- triclinic B$_{2}$Li$_{2}$O$_{5}$Zn [No. 1]: DFT-HSE06 volume 10.2 Å^3/atom
- monoclinic Na2CoSiO4, double counting: following, kelvin: 600: PBEsol+DMFT at 600 K relative DMFT spectral weight of the magnetic ions at the poorer gap edge (taken as 0 for no gap or a gap set by a wide band) 0.0 %, DMFT average long-lived local moment per Co atom 2.9 μ_B
- monoclinic B$_{2}$F$_{8}$Mg [No. 12]: DFT-HSE06 calculated direct gap E$_{g}$^dir 10.94 eV
- tetragonal O$_{3}$RbTa [No. 99]: DFT-r2SCAN compression modulus 66 GPa
- Ti4Ta2Tc3 [I4mm]: DFT-r2SCAN E$_{f}$ -0.37 eV per atom
- tetragonal Fe$_{3}$GeN [No. 140]: DFT-r2SCAN largest atomic magnetic moment 2.54 μ_B, saturation magnetization 0.00 T, abs((N_↑ − N_↓)/(N_↑ + N_↓)) at E$_{F}$ 0.0 %, energy change from FM to the most stable non-FM ordering -2 meV per magnetic atom
- B1 LaTe: linear response in PBEsol λ 0.42
- hexagonal BaSe$_{3}$Ti [No. 186]: DFT-r2SCAN volume 26.5 Å^3/atom